compound; space group; theory; remark; heat of formation [eV/atom]
K2HgTe; Fm-3m; rSCAN; doubtful: it includes the strain energy of another functional's geometry; -0.9